First-principles data

Within r²SCAN, nitrogen vacancy near the interface of (11̄00)-oriented GaN with SiO₂ (1.8 Å into the GaN from interface 2, site bonded to 4 Ga) (remark: one site in one model; one charge is only metastable; the defect moves or rebonds away from this site; the same calculation in HSE06 missed its lab check) is found to have a (+1/0) charge transition level above the VBM of GaN of 3.54 eV and a (+1/-1) charge transition level above the VBM of GaN of 3.05 eV. a near-interface interstitial H atom in the Al₂O₃-on-GaN(0001) stack (3.7 Å into amorphous Al₂O₃ from interface 1, Ga face (0001) of GaN against Al₂O₃, bonded to 1 O at charge +1 and to 1 Al at charge -1) was studied in HISS (remark: one site in one model; a metastable level in HSE06; the same calculation in HSE06 missed its lab check), where its (0/-1) charge transition level above the VBM of GaN equals 1.38 eV. an N vacancy near the Si₃N₄/polar-GaN interfaces (depth 3.4 Å in a-Si₃N₄ from interface 1 with the Ga face (0001) of GaN, site with 3 Si neighbours) was studied in r²SCAN (remark: one site in one model; one charge is only metastable; the same calculation in HSE06 missed its lab check), where its (0/-1) charge transition level above the VBM of GaN equals 2.64 eV. a vacant N site close to the coherent, pseudomorphic Al₀.₂₅Ga₀.₇₅N/GaN(0001) interface (1.0 Å inside Al₀.₂₅Ga₀.₇₅N, measured from interface 1 with the Ga-polar (0001) face of GaN, bonded to 4 Ga) was studied in HSE06 (remark: one site in one model; this method missed its lab check), where its (+3/+1) charge transition level above the VBM of GaN equals 0.47 eV, its CTL (+3/+1) depth below the GaN CBM equals 2.74 eV, its (+3/+1) charge transition level above the VBM of Al₀.₂₅Ga₀.₇₅N equals 0.68 eV, its CTL (+3/+1) depth below the Al₀.₂₅Ga₀.₇₅N CBM equals 3.04 eV, its (+1/0) charge transition level above the VBM of GaN equals 3.14 eV and its CTL (+1/0) depth below the GaN CBM equals 0.07 eV.